* orthorhombic AlGa₃P₄ in C222₁, In-for-Al substitution, 1 in 8: vdW-DF-C09 (remark: doubtful: it includes the strain energy of another functional's geometry) substitution energy 0.99 eV
* orthorhombic IrSbTe in Pca2₁: r2SCAN meta-GGA (remark: doubtful) hole mass (harmonic mean over directions) 0.292 m_e
* rhombohedral Be₂H₄BNO₃F₂ in R3, Ge-for-B substitution, 1 in 4: rVV10 net spin moment of the cell 1 μB, largest spin moment on one atom 0.144 μB
* TiMo3Te8 in Cm, Cl substituting for Te (site 1 of 4), 1 in 16: DFT-LDA density of states within about 0.4 eV of the Fermi level 0.427 states/eV per atom
* ZrIn2Al in I4/mmm: HISS computed band gap 0.00 eV
* orthorhombic PtCaGe in Imm2: DFT-LDA density of states within about 0.2 eV of the Fermi level 0.373 states/eV per atom
* tetragonal FeCrNbTa in P4mm: DFT (PBEsol) magnetic moment 0.06 μB/atom
* trigonal Cu₂Pt₃ in P3̄m1, Li-for-Cu substitution, 1 in 14: HSE06 hybrid DFT substitution energy -0.96 eV